Calculated properties

crystal & space group & theory & B0 [GPa] \\
\hline
tetragonal AgCuAlGaTe4 & I-4 & GAM & 35 \\
triclinic In6AsP3Sb2 & P1 & PET-MAD-S 1.6+D3(BJ) (machine-learned potential) & 57 \\
cubic Ir2Si & Fm-3m & GGA-PBEsol & 276 \\
monoclinic MgCdHgCuO4 & Cm & PET-OMat-S (machine-learned potential) & 79 \\